Computed values

At the WC level, FeBi2LaO6 (No. 146) shows a net magnetic moment of 0.50 μB/atom.

At the rev-vdW-DF2 level, PtPd2 (I4/mmm) (+2% uniaxial strain along [100]) shows a density of states within about 0.2 eV of the Fermi level of 2.045 states/eV per atom.

According to RPBE+D3, Zn5Ce (No. 191) (under biaxial strain of +2.4% in the (11-20) plane, other dimensions fixed) (remark: doubtful) has a density of states within about 0.2 eV of the Fermi level of 1.166 states/eV per atom and a spin polarisation near the Fermi level of 61.45 %.

According to PBE, MoTiH (No. 8) ((100) plane strained biaxially by -1.6%) has a volume of 11.3 Å³/atom.

According to PBE, SiO2 (No. 5) has a lattice constant a of 7.662 Å, a lattice constant b of 12.05 Å, a lattice constant c of 4.959 Å, a density of 1.903 g/cm³, a mean distance to the nearest neighbour of 1.627 Å and a β of the conventional cell of 113.7 °. Experiment gives SiO2 (hexagonal quartz-like) a density of 2.65 g/cm³.

According to PBEsol, NbTiN2 (No. 123) has a formation energy of -1.79 eV/atom.

According to SevenNet-0 (machine-learned potential), PdHgO2 (No. 53) has a lowest optical phonon at the zone centre (negative if imaginary) of -31.18 cm⁻¹.

At the CHGNet 0.3.0 (machine-learned potential) level, Si2CGe (No. 156) (+0.75% [1-100] uniaxial strain) shows a volume of 14.6 Å³/atom.

According to PBE, ZnLu2S4 (No. 227) (remark: without LO-TO splitting) has a highest zone-center phonon frequency of 338 cm-1.

According to mBJ, Ag3AsS3 (C2/c) has a mean electron effective mass of 1.30 m_e.

At the PBE level, AlNaK2As2 (No. 72) (remark: without LO-TO splitting) shows a highest zone-center phonon frequency of 314 cm-1.

At the PBEsol level, CoNi4Si10 (Immm) (+1% biaxial strain in the (010) plane) shows an energy relative to the unstrained cell of 1.495 meV/atom and a mean in-plane stress, positive in tension of 1.906 GPa.